Simulation summary

r²SCAN+rVV10 run on Br4 Cl3 Cs3 Pb2 (No. 44) finished: closest Pb–Cl contact distance = 2.81 angstrom, closest Pb–Br contact distance = 2.93 angstrom, closest Cs–Br contact distance = 3.53 angstrom, closest Cs–Cl contact distance = 3.76 angstrom
r²SCAN run on CrUS3 (Pnma) finished: closest Cr–S contact distance = 2.40 angstrom, closest U–S contact distance = 2.73 angstrom
r²SCAN run on YCu4Zn (F-43m) finished: nearest-neighbour Cu–Cu distance = 2.46 angstrom, closest Cu–Zn contact distance = 2.91 angstrom, closest Y–Cu contact distance = 2.92 angstrom
r²SCAN+rVV10 run on C13H14N2O (No. 2) finished: closest C–H contact distance = 1.08 angstrom, closest C–O contact distance = 1.22 angstrom, closest C–N contact distance = 1.31 angstrom, nearest-neighbour C–C distance = 1.36 angstrom
r²SCAN run on Ta3Mo5 (Immm) finished: nearest-neighbour Mo–Mo distance = 2.68 angstrom, closest Ta–Mo contact distance = 2.77 angstrom
r²SCAN run on Ce2 N3 Os1 (No. 71) finished: closest Os–N contact distance = 1.90 angstrom, closest Ce–N contact distance = 2.30 angstrom
r²SCAN run on Co1 Mg1 Sc1 Y1 (No. 99) finished: closest Sc–Co contact distance = 2.73 angstrom, closest Y–Co contact distance = 2.93 angstrom, closest Sc–Mg contact distance = 3.24 angstrom
r²SCAN run on C15 Laves phase CeMg2 finished: nearest-neighbour Mg–Mg distance = 3.08 angstrom, closest Ce–Mg contact distance = 3.62 angstrom
r²SCAN run on FeRhPt2 (Cmmm) finished: closest Fe–Rh contact distance = 2.71 angstrom, nearest-neighbour Pt–Pt distance = 2.71 angstrom
r²SCAN run on PrNiC2 (Amm2) finished: nearest-neighbour C–C distance = 1.36 angstrom, closest Ni–C contact distance = 1.96 angstrom, closest Pr–C contact distance = 2.78 angstrom
r²SCAN run on RbTi2OSe2 (P4/mmm) finished: closest Ti–O contact distance = 2.04 angstrom, closest Ti–Se contact distance = 2.69 angstrom, closest Rb–Se contact distance = 3.56 angstrom
r²SCAN+rVV10 run on K3NaSe2 (Ibam) finished: closest Na–Se contact distance = 2.94 angstrom, closest K–Se contact distance = 3.19 angstrom
r²SCAN run on Ge2 O6 Pb1 (No. 162) finished: closest Ge–O contact distance = 1.88 angstrom, closest Pb–O contact distance = 2.20 angstrom
r²SCAN run on P2 Sc1 Ta1 (No. 160) finished: closest Ta–P contact distance = 2.51 angstrom, closest Sc–P contact distance = 2.57 angstrom
r²SCAN run on Ba1 Mo1 Np1 O6 (No. 149) finished: closest Mo–O contact distance = 1.93 angstrom, closest Np–O contact distance = 2.21 angstrom, closest Ba–O contact distance = 2.73 angstrom
r²SCAN+U run on Sr4CoO6 (R-3c) finished: closest Co–O contact distance = 1.96 angstrom, closest Sr–O contact distance = 2.43 angstrom